compound & symmetry & system & functional & remark & result & experiment \\
\hline
Ge1 La2 Sn1 Zn2 & No. 187 & - & SCAN+rVV10 & - & density of states within about 0.2 eV of the Fermi energy 0.613 states/eV per atom & - \\
In7 Sn2 & No. 162 & +0.8% biaxial strain in the (11-20) plane & r2SCAN+SOC & doubtful & density of states within about 0.2 eV of the Fermi energy 0.438 states/eV per atom & - \\
Ni2 Si1 & No. 59 & - & DFT-r2SCAN & - & density of states within about 0.2 eV of the Fermi energy 0.384 states/eV per atom; ħω_p (directional average) 4.298 eV; ⟨ρλ⟩ (orientational average) 12.98 10⁻¹⁶ Ω m² & Ni2 Si1 (Pnma): plasma energy 2.4 eV (optical) \\
Ag3 Cu1 Zn4 & No. 123 & - & r2SCAN-L & - & density of states within about 0.2 eV of the Fermi energy 0.240 states/eV per atom & - \\
Ba2 Ge3 Rh2 Si3 & No. 5 & - & DFT-r2SCAN & - & density of states within about 0.2 eV of the Fermi energy 0.398 states/eV per atom & - \\
LaIn2 & Fd-3m & - & DFT-HSE06 & - & density of states within about 0.2 eV of the Fermi energy 0.495 states/eV per atom & - \\
TiNiAl4 & Amm2 & - & DFT-r2SCAN & - & density of states within about 0.2 eV of the Fermi energy 0.506 states/eV per atom; ħω_p (directional average) 4.046 eV; ⟨ρλ⟩ (orientational average) 13.91 10⁻¹⁶ Ω m² & - \\
GaAlAs2Sb4 & Cm & - & SCAN+rVV10 & - & density of states within about 0.2 eV of the Fermi energy 0.215 states/eV per atom & - \\
PdIn & Pm-3m & -1.6% uniaxial strain along [110] & DFT-r2SCAN & - & density of states within about 0.2 eV of the Fermi energy 0.308 states/eV per atom; mean Fermi speed 11.23 10⁵ m/s; strain energy E$_s$ 1.061 meV per atom; tension-positive uniaxial stress -1.661 GPa & - \\
In4GaSb5 & R3m & - & DFT-PBEsol & - & density of states within about 0.2 eV of the Fermi energy 0.049 states/eV per atom & - \\
InAl2Sn & Fm-3m & - & LAK & doubtful & density of states within about 0.2 eV of the Fermi energy 0.412 states/eV per atom; mean Fermi speed 13.55 10⁵ m/s & - \\
Cs3 F1 O4 & No. 139 & - & DFT-PBEsol & - & density of states within about 0.2 eV of the Fermi energy 1.470 states/eV per atom; Hill shear modulus 8.58 GPa; isotropic Young's modulus in the Voigt–Reuss–Hill (VRH) scheme 22.61 GPa; second-order elastic constant C$_{11}$ 34.43 GPa; second-order elastic constant C$_{12}$ 24.10 GPa; second-order elastic constant C$_{13}$ 7.08 GPa & - \\
Mn2 V1 & No. 139 & - & revTPSS & - & density of states within about 0.2 eV of the Fermi energy 1.118 states/eV per atom; mean Fermi speed 3.230 10⁵ m/s & - \\
TaMoW6 & P4/mmm & - & DFT-HSE06 & doubtful: the k-mesh, or the interpolation on it, may be too coarse & density of states within about 0.2 eV of the Fermi energy 0.302 states/eV per atom & - \\
N4 Ta1 V1 Zr2 & No. 156 & - & vdW-DF & doubtful: the average over energy may be far from the value at the Fermi level itself, and can even change the other way & density of states within about 0.2 eV of the Fermi energy 0.437 states/eV per atom & - \\
Au1 Ni1 Sn1 & No. 139 & -0.75% uniaxial strain along [100] & DFT-PBEsol & - & density of states within about 0.2 eV of the Fermi energy 0.659 states/eV per atom; strain energy E$_s$ 0.314 meV per atom; tension-positive uniaxial stress -0.743 GPa & - \\
Mo3 Ru2 W3 & No. 115 & - & DFT-r2SCAN & - & density of states within about 0.2 eV of the Fermi energy 1.008 states/eV per atom & - \\
V3Mo2 & R-3m & - & TM & - & density of states within about 0.2 eV of the Fermi energy 0.931 states/eV per atom & - \\
AgZnGa6 & P4/mmm & - & vdW-DF3-opt1 & - & density of states within about 0.2 eV of the Fermi energy 0.346 states/eV per atom & - \\
VFe4 & I4/mmm & - & SCAN & doubtful & density of states within about 0.2 eV of the Fermi energy 0.533 states/eV per atom; spin polarisation near the Fermi level -14.07 %; maximum local spin moment 2.636 μ_B & - \\
CuZn6 & Fm-3m & - & DFT-HSE06 & - & density of states within about 0.2 eV of the Fermi energy 0.240 states/eV per atom & - \\
CsCl-type LiPd & - & +1% biaxial strain in the (111) plane & DFT (LDA) & - & density of states within about 0.2 eV of the Fermi energy 0.350 states/eV per atom; mean Fermi speed 7.745 10⁵ m/s; strain energy E$_s$ 1.202 meV per atom; ⟨σ$_∥$⟩ (tension positive) 1.807 GPa & - \\
Cu1 Y1 Zn4 & No. 160 & - & WC & - & density of states within about 0.2 eV of the Fermi energy 0.489 states/eV per atom & - \\
Cu2 Sr1 & No. 141 & - & r2SCAN+SOC & - & density of states within about 0.2 eV of the Fermi energy 0.408 states/eV per atom & - \\